Simulation summary

Crystal; Symmetry; Theory; Remark; Result; lab value
manganese vanadium chloride Mn₂VCl₆; P-31m, no. 162; r2SCAN+U+rVV10; -; "largest site-resolved magnetic moment 4.48 μ_B; saturation magnetic polarisation J_s 0.42 T; energy change from FM to the most stable non-FM ordering -14.6 meV per magnetic atom"; -
palladium platinum fluoride PdPtF₆; R-3, no. 148; PBE; -; "largest site-resolved magnetic moment 1.27 μ_B; saturation magnetic polarisation J_s 0.21 T; energy change from FM to the most stable non-FM ordering 7 meV per magnetic atom"; saturation moment per atom 0.212 μB (LiSbF6 type, 4.2 K, magnetization vs 1/H)
europium palladium arsenide EuPdAs; P6₃/mmc, no. 194; r2SCAN; -; "largest site-resolved magnetic moment 6.71 μ_B; saturation magnetic polarisation J_s 0.00 T; abs((N_↑ − N_↓)/(N_↑ + N_↓)) at E_F 0.0 %; energy change from FM to the most stable non-FM ordering -1 meV per magnetic atom"; -
lithium thorium germanide LiThGe; I4/mmm, no. 139; r2SCAN; -; "largest site-resolved magnetic moment 0.09 μ_B; saturation magnetic polarisation J_s 0.07 T; abs((N_↑ − N_↓)/(N_↑ + N_↓)) at E_F 39 %; energy change from FM to the most stable non-FM ordering 28 meV per magnetic atom"; -
intermetallic LuFeNi₄; F-43m, no. 216; r2SCAN; -; "largest site-resolved magnetic moment 3.34 μ_B; saturation magnetic polarisation J_s 0.68 T; abs((N_↑ − N_↓)/(N_↑ + N_↓)) at E_F 76 %; energy change from FM to the most stable non-FM ordering 164 meV per magnetic atom"; -
barium iron iridium oxide Ba₃FeIrO₇; I4mm, no. 107; r2SCAN; the magnetic order is undecided; "largest site-resolved magnetic moment 3.55 μ_B; saturation magnetic polarisation J_s 0.00 T; abs((N_↑ − N_↓)/(N_↑ + N_↓)) at E_F 0.0 %; energy change from FM to the most stable non-FM ordering -0.8 meV per magnetic atom"; -
AlMoI₂Br₄; Pmc2₁, no. 26; r2SCAN+U+rVV10; -; "largest site-resolved magnetic moment 2.26 μ_B; saturation magnetic polarisation J_s 0.00 T; energy change from FM to the most stable non-FM ordering -138 meV per magnetic atom"; -
Fe₂OF₃; P-1, no. 2; r2SCAN+U; -; "largest site-resolved magnetic moment 3.92 μ_B; saturation magnetic polarisation J_s 0.17 T; energy change from FM to the most stable non-FM ordering -116 meV per magnetic atom"; -
CuCrHfS4; Imma; r2SCAN; -; "largest site-resolved magnetic moment 2.76 μ_B; saturation magnetic polarisation J_s 0.00 T; energy change from FM to the most stable non-FM ordering -13 meV per magnetic atom"; -
intermetallic Pr₂Ga; P6₃/mmc, no. 194; r2SCAN; "4f moments left out; the magnetic order is undecided"; "largest site-resolved magnetic moment 0.28 μ_B; saturation magnetic polarisation J_s 0.10 T; abs((N_↑ − N_↓)/(N_↑ + N_↓)) at E_F 46 %; energy change from FM to the most stable non-FM ordering 1 meV per magnetic atom"; -
MnVSiO5; Cc; r2SCAN+U; -; "largest site-resolved magnetic moment 4.12 μ_B; saturation magnetic polarisation J_s 0.00 T; energy change from FM to the most stable non-FM ordering -40 meV per magnetic atom"; -
calcium lanthanum cobalt oxide CaLaCo₂O₆; P2₁, no. 4; r2SCAN; the magnetic order is undecided; "largest site-resolved magnetic moment 1.17 μ_B; saturation magnetic polarisation J_s 0.11 T; abs((N_↑ − N_↓)/(N_↑ + N_↓)) at E_F 75 %"; -
magnesium manganese iron germanide Mg₃Mn₂FeGe₃; Pmmn, no. 59; r2SCAN; -; "largest site-resolved magnetic moment 3.44 μ_B; saturation magnetic polarisation J_s 0.21 T; abs((N_↑ − N_↓)/(N_↑ + N_↓)) at E_F 23 %; energy change from FM to the most stable non-FM ordering -78 meV per magnetic atom"; -
sodium barium rhodium oxide NaBa₂RhO₆; Fm-3m, no. 225; PBEsol; -; "largest site-resolved magnetic moment 0.60 μ_B; saturation magnetic polarisation J_s 0.00 T; abs((N_↑ − N_↓)/(N_↑ + N_↓)) at E_F 0.0 %; energy change from FM to the most stable non-FM ordering -47 meV per magnetic atom"; -
NiSeI; P3m1; r2SCAN+rVV10; -; "largest site-resolved magnetic moment 0.94 μ_B; saturation magnetic polarisation J_s 0.18 T; abs((N_↑ − N_↓)/(N_↑ + N_↓)) at E_F 86 %; energy change from FM to the most stable non-FM ordering 11 meV per magnetic atom"; -
sodium bismuth nickel oxide NaBiNi₂O₆; P312, no. 149; r2SCAN; -; "largest site-resolved magnetic moment 1.56 μ_B; saturation magnetic polarisation J_s 0.00 T; energy change from FM to the most stable non-FM ordering -4 meV per magnetic atom"; -
lithium magnesium osmium oxide Li₄Mg₂Os₂O₉; C2/m, no. 12; r2SCAN; -; "largest site-resolved magnetic moment 1.32 μ_B; saturation magnetic polarisation J_s 0.42 T"; -
lithium rhodium vanadium oxide LiRhV₂O₆; Pnnm, no. 58; r2SCAN; -; "largest site-resolved magnetic moment 0.81 μ_B; saturation magnetic polarisation J_s 0.25 T; abs((N_↑ − N_↓)/(N_↑ + N_↓)) at E_F 100 %; energy change from FM to the most stable non-FM ordering 33 meV per magnetic atom"; -
rubidium copper fluoride Rb₂CuF₆; I4/mmm, no. 139; r2SCAN; the magnetic order is undecided; "largest site-resolved magnetic moment 0.52 μ_B; saturation magnetic polarisation J_s 0.08 T; energy change from FM to the most stable non-FM ordering 0.0 meV per magnetic atom"; -
LaRh2Te2; I4/mmm; r2SCAN; -; "largest site-resolved magnetic moment 0.52 μ_B; saturation magnetic polarisation J_s 0.00 T; abs((N_↑ − N_↓)/(N_↑ + N_↓)) at E_F 0.0 %; energy change from FM to the most stable non-FM ordering -11.5 meV per magnetic atom"; -
uranium arsenide UAs; Pm-3m, no. 221; r2SCAN; -; "largest site-resolved magnetic moment 2.59 μ_B; saturation magnetic polarisation J_s 0.78 T; abs((N_↑ − N_↓)/(N_↑ + N_↓)) at E_F 70 %; energy change from FM to the most stable non-FM ordering 197 meV per magnetic atom"; UAs (phase not stated): ordered moment 1.89 μB (for U, 78 K, neutron diffraction)
CrIrO4; P-421m; r2SCAN; -; "largest site-resolved magnetic moment 1.98 μ_B; saturation magnetic polarisation J_s 0.28 T; abs((N_↑ − N_↓)/(N_↑ + N_↓)) at E_F 4 %; energy change from FM to the most stable non-FM ordering 58.9 meV per magnetic atom"; -
cobalt technetium oxide CoTcO₃; C2/c, no. 15; r2SCAN; -; "largest site-resolved magnetic moment 2.39 μ_B; saturation magnetic polarisation J_s 0.00 T"; -
Yb5Ge3; P63/mcm; r2SCAN; the magnetic order is undecided; "largest site-resolved magnetic moment 0.34 μ_B; saturation magnetic polarisation J_s 0.10 T; abs((N_↑ − N_↓)/(N_↑ + N_↓)) at E_F 94 %; energy change from FM to the most stable non-FM ordering -1 meV per magnetic atom"; -
Mg2Co3Ni; P63/mmc; r2SCAN; -; "largest site-resolved magnetic moment 1.77 μ_B; saturation magnetic polarisation J_s 0.75 T; abs((N_↑ − N_↓)/(N_↑ + N_↓)) at E_F 48 %; energy change from FM to the most stable non-FM ordering 17 meV per magnetic atom"; -
lithium europium aluminum fluoride LiEuAlF₆; P2₁/c, no. 14; r2SCAN; the magnetic order is undecided; "largest site-resolved magnetic moment 6.76 μ_B; saturation magnetic polarisation J_s 0.73 T; energy change from FM to the most stable non-FM ordering 0.0 meV per magnetic atom"; -
Mn2CuH4; Fd-3m; r2SCAN; -; "largest site-resolved magnetic moment 2.30 μ_B; saturation magnetic polarisation J_s 1.22 T; abs((N_↑ − N_↓)/(N_↑ + N_↓)) at E_F 30 %; energy change from FM to the most stable non-FM ordering 34 meV per magnetic atom"; -
thallium molybdenum fluoride TlMoF₄; Immm, no. 71; r2SCAN; -; "largest site-resolved magnetic moment 1.12 μ_B; saturation magnetic polarisation J_s 0.00 T; energy change from FM to the most stable non-FM ordering -167.9 meV per magnetic atom"; -
intermetallic Gd₄Ir₃; I-43d, no. 220; PBE; -; "largest site-resolved magnetic moment 6.93 μ_B; saturation magnetic polarisation J_s 0.00 T; abs((N_↑ − N_↓)/(N_↑ + N_↓)) at E_F 0.0 %; energy change from FM to the most stable non-FM ordering -4 meV per magnetic atom"; -
TaVRu2; Fm-3m; PBE; -; "largest site-resolved magnetic moment 1.03 μ_B; saturation magnetic polarisation J_s 0.00 T; abs((N_↑ − N_↓)/(N_↑ + N_↓)) at E_F 0.0 %; energy change from FM to the most stable non-FM ordering -18 meV per magnetic atom"; -
potassium lanthanum iron oxide KLaFeO₄; P4/nmm, no. 129; r2SCAN+U; -; "largest site-resolved magnetic moment 3.08 μ_B; saturation magnetic polarisation J_s 0.00 T; energy change from FM to the most stable non-FM ordering -6.7 meV per magnetic atom"; -
BiCmBr₆; P2₁/m, no. 11; r2SCAN+rVV10; the magnetic order is undecided; "largest site-resolved magnetic moment 6.79 μ_B; saturation magnetic polarisation J_s 0.35 T; energy change from FM to the most stable non-FM ordering 0.0 meV per magnetic atom"; -